DFT results

Formula; Symmetry; Case; Functional; Result
ordered Cd0.8Zn0.2Te; I-4; temperature: 300; HSE06; "lattice thermal conductivity in its best direction at 300 K by the Boltzmann equation in HSE06 5.31 W/(m K); mean lattice thermal conductivity with one isotope of each element at 300 K by the Boltzmann equation in HSE06 5.24 W/(m K); share of the heat-carrying phonons' scattering that is by four-phonon collisions in HSE06 at 300 K 18.2 %; free path beyond which half of the heat is carried at 300 K by the Boltzmann equation in HSE06 209.7 nm; lattice thermal conductivity along a at 300 K by the Boltzmann equation in HSE06 5.31 W/(m K); lattice thermal conductivity along b at 300 K by the Boltzmann equation in HSE06 5.31 W/(m K)"
La2ZnTiO6; P21/c; temperature: 300; HSE06; "lattice thermal conductivity in its best direction at 300 K by the Boltzmann equation in HSE06 3.52 W/(m K); mean lattice thermal conductivity with one isotope of each element at 300 K by the Boltzmann equation in HSE06 3.13 W/(m K); share of the heat-carrying phonons' scattering that is by four-phonon collisions at 300 K by the Boltzmann equation in HSE06 6.0 %; free path beyond which half of the heat is carried at 300 K by the Boltzmann equation in HSE06 32.4 nm; lattice thermal conductivity along a at 300 K by the Boltzmann equation in HSE06 3.44 W/(m K); lattice thermal conductivity along b at 300 K by the Boltzmann equation in HSE06 2.64 W/(m K)"